We ran r²SCAN on SiGe (No. 166) (+0.5% uniaxial strain parallel to [0001]) and found that its computed smallest direct gap is 1.337 eV.